DFT-r2SCAN predicts that SrRh2Si2 (I4/mmm) has a wavelength (dip in reflectance) of 480 nm and a reflectance (dip in reflectance) of 38 %.
DFT-r2SCAN predicts that MgZr4In (Cmmm) has a resistivity times mean free path along worst axis of 32.7 ×10⁻¹⁶ Ω m².
DFT-r2SCAN gives Ca4Al3Sn (Pmm2) a mean Bader charge (Ca) of 1.35 e, a mean Bader charge (Al) of -1.08 e and a mean Bader charge (Sn) of -2.14 e.
DFT-r2SCAN predicts that CaCo2GeP (I4mm) has an electrons per atom (filled shells, Co 3d) of 8.0, a band centre from the Fermi level (filled shells, Co 3d) of -2.09 eV, an electrons per atom (filled shells, Ge 4s) of 1.5, a band centre from the Fermi level (filled shells, Ge 4s) of -9.25 eV, an electrons per atom (filled shells, Ge 4p) of 3.3 and a band centre from the Fermi level (filled shells, Ge 4p) of -3.59 eV.